Simulation summary

Compound  Space group  Functional  Result
monoclinic La₄Te₃  C2/m  HSE06  largest magnitude of the magnetisation integrated over one La-centred atomic sphere 0.18 μ_B
La5Mo2O12  P1  HSE06  largest magnitude of the magnetisation integrated over one Mo-centred atomic sphere 0.97 μ_B
monoclinic Na₂Mn₂Si₂O₇  P2₁/c  HSE06  largest magnitude of the magnetisation integrated over one Mn-centred atomic sphere 4.11 μ_B
Ra2AgF6  Cmce  HSE06  largest magnitude of the magnetisation integrated over one Ag-centred atomic sphere 0.61 μ_B; largest magnitude of the magnetisation integrated over one F-centred atomic sphere 0.10 μ_B